DFT results

crystal	symmetry	system	theory	result
trigonal GaScBr6	P312	-	the Bethe-Salpeter equation (on r²SCAN's bands)	lowest singlet exciton binding energy from the Bethe–Salpeter equation 0.765 eV; first bright exciton energy above S1 4 meV; total oscillator strength f_tot of the first bright exciton 0.31 per nm³; singlet–triplet exchange splitting of the lowest exciton 139.2 meV
rhombohedral CrZnF8	R-3	-	the Bethe-Salpeter equation (on r²SCAN's bands)	lowest singlet exciton binding energy from the Bethe–Salpeter equation 0.542 eV; first bright exciton energy above S1 0.000 meV; total oscillator strength f_tot of the first bright exciton 2.32 per nm³; lowest bright exciton oscillator strength for optimally polarised light 3.5 per nm³; singlet–triplet exchange splitting of the lowest exciton 179.9 meV
monoclinic PtP2S7	C2	-	the Bethe-Salpeter equation (on r²SCAN's bands)	lowest singlet exciton binding energy from the Bethe–Salpeter equation 0.525 eV; singlet–triplet exchange splitting of the lowest exciton 174.2 meV
triclinic strontium germanate	P-1	gap: G0W0	the Bethe-Salpeter equation (on r²SCAN's bands)	lowest singlet exciton binding energy from the Bethe–Salpeter equation 0.865 eV